Q: What does r²SCAN give for CaY4S7 (space group Cm)?
A: The maximum longitudinal piezoelectric stress coefficient is 1.62 C m⁻², the piezoelectric voltage constant g_33 maximized over crystal orientation is 84.7 mV m/N and the highest transverse thin-film piezoelectric coefficient e_31,f is 1.89 C m⁻².

Q: What does r2SCAN+rVV10 and r2SCAN give for cubic sodium tetraselenoantimonate (space group I4̄3m, No. 217)?
A: The maximum longitudinal piezoelectric stress coefficient is 0.86 C m⁻², the magnitude of the hydrostatic piezoelectric coefficient d_h is 0.0 pC/N, the piezoelectric voltage constant g_33 maximized over crystal orientation is 412 mV m/N, the maximum thickness-mode electromechanical coupling coefficient k_t² is 17.9 % and the highest transverse thin-film piezoelectric coefficient e_31,f is 1.28 C m⁻².

Task: estimate the r²SCAN result for AgCuCdSiS₄ (space group I4̄, No. 82).
Answer: maximum longitudinal piezoelectric stress coefficient 0.34 C m⁻², maximum longitudinal piezoelectric strain coefficient 5.6 pC/N, maximum shear piezoelectric charge constant 10.7 pC/N, magnitude of the hydrostatic piezoelectric coefficient d_h 0.0 pC/N, piezoelectric voltage constant g_33 maximized over crystal orientation 64.2 mV m/N and maximum thickness-mode electromechanical coupling coefficient k_t² 1.2 %

Q: What does r²SCAN give for chalcopyrite In₀.₅Ga₀.₅P?
A: The maximum longitudinal piezoelectric stress coefficient is 0.06 C m⁻², the maximum longitudinal piezoelectric strain coefficient is 0.5 pC/N, the maximum shear piezoelectric charge constant is 0.9 pC/N, the magnitude of the hydrostatic piezoelectric coefficient d_h is 0.0 pC/N, the piezoelectric voltage constant g_33 maximized over crystal orientation is 4.4 mV m/N and the maximum thickness-mode electromechanical coupling coefficient k_t² is 0.0 %.

Q: What does r²SCAN give for silver bismuth tungstate (AgBiW₂O₈) (space group I4̄, No. 82)?
A: The maximum longitudinal piezoelectric stress coefficient is 0.17 C m⁻², the maximum longitudinal piezoelectric strain coefficient is 6.4 pC/N, the maximum shear piezoelectric charge constant is 26.5 pC/N, the magnitude of the hydrostatic piezoelectric coefficient d_h is 0.0 pC/N, the piezoelectric voltage constant g_33 maximized over crystal orientation is 17.8 mV m/N and the maximum thickness-mode electromechanical coupling coefficient k_t² is 0.1 %.

Q: What does r²SCAN give for Ag₂InBS₄ (space group I4̄, No. 82)?
A: The maximum longitudinal piezoelectric stress coefficient is 0.39 C m⁻², the maximum longitudinal piezoelectric strain coefficient is 11.7 pC/N, the magnitude of the hydrostatic piezoelectric coefficient d_h is 0.0 pC/N, the piezoelectric voltage constant g_33 maximized over crystal orientation is 121 mV m/N, the maximum thickness-mode electromechanical coupling coefficient k_t² is 1.6 % and the highest transverse thin-film piezoelectric coefficient e_31,f is 0.61 C m⁻².

Task: estimate the r²SCAN result for Nd₂AlO₃N (space group I4mm, No. 107).
Answer: maximum longitudinal piezoelectric stress coefficient 1.93 C m⁻², maximum longitudinal piezoelectric strain coefficient 9.3 pC/N, maximum shear piezoelectric charge constant 9.0 pC/N, magnitude of the hydrostatic piezoelectric coefficient d_h 2.8 pC/N, piezoelectric voltage constant g_33 maximized over crystal orientation 37.6 mV m/N and maximum thickness-mode electromechanical coupling coefficient k_t² 5.1 %

Task: estimate the r²SCAN result for RbVO₂(SO₄) (space group P2₁2₁2₁, No. 19).
Answer: maximum longitudinal piezoelectric stress coefficient 0.03 C m⁻², maximum longitudinal piezoelectric strain coefficient 1.1 pC/N, maximum shear piezoelectric charge constant 5.2 pC/N, magnitude of the hydrostatic piezoelectric coefficient d_h 0.0 pC/N, piezoelectric voltage constant g_33 maximized over crystal orientation 13.8 mV m/N and maximum thickness-mode electromechanical coupling coefficient k_t² 0.0 %